Calculated properties

r²SCAN+SOC run on cubic Y3Cu3Sb4 [No. 220], substitutional Bi impurity at the Sb site (Bi_Sb), substitution level 1/16 (remark: doubtful: it includes the strain energy of another functional's geometry) finished: substitution energy = 0.67 eV
DFT (LDA) run on monoclinic In3GaAl2As6 [No. 6], substitutional Ge impurity at the Al site (Ge_Al) (site 2 of 2), substitution level 1/4 (remark: doubtful: it includes the strain energy of another functional's geometry) finished: substitution energy = 1.54 eV